Computed values

## C interstitial near the SiO2/4H-SiC(11-20) interface, in a-SiO2, 2.2 Å from interface 1, bonded to 1 O + 1 Si for q = +2 and 1 O + 2 Si for q = -2
HSE06 hybrid DFT results
remark: one site in one model; shallow levels aren't counted; includes a wider rearrangement of the stack
stable charge with the Fermi level at the VBM of 4H-SiC: 1 e
stable charge with the Fermi level at the CBM of 4H-SiC: 0.00 e